## diffusion of the pair of substitutional Mg and a vacancy on Al sites along the Σ3 (111)[1$\bar{1}$0] symmetric tilt grain boundary in CsCl-type IrAl
PBEsol results
remark: not checked against measurements
segregation energy from the same defect in bulk IrAl (negative if bound): 1.55 eV